Calculated properties

Crystal; System; Functional; Remark; Result
indium zinc oxide (amorphous, 1 In per 5 Zn); "O atom (neighbours Zn at 1.90 Å (which has 3 O), Zn at 1.92 Å (4 O), Zn at 2.01 Å (4 O), Zn at 2.04 Å (4 O); 2.4 Å from the defect) at an O vacancy (charge +2; the missing O was bonded to 4 Zn; nearest metals Zn at 1.9 Å, Zn at 2.3 Å, Zn at 2.3 Å, Zn at 2.6 Å and Zn at 3.1 Å)"; r2SCAN with a full core hole; "such values missed their lab check; a learned potential made the glass"; "O K-edge absorption onset shift relative to the same atom without the defect 0.21 eV; centre-of-gravity shift of the O K-edge absorption spectrum with respect to the same atom in the defect-free cell 0.11 eV"
α-quartz SiO2; complex formed by substitutional Ga on the Si site and a Cu interstitial, in its lowest form at each charge; DFT (r2SCAN); not checked against measurements; "defect relaxation volume for q = 0 20.0 Å^3; dE_f/dε for biaxial strain in the (001) plane, tension positive, q = 0 -103 meV/%; dE_f/dε for uniaxial stress ∥ [100] (ε > 0 in tension, q = 0, min. over orientations) -60 meV/%; strain derivative of the defect formation energy for uniaxial stress along [100] (tensile strain positive), charge state 0, maximum over defect orientations -21 meV/%"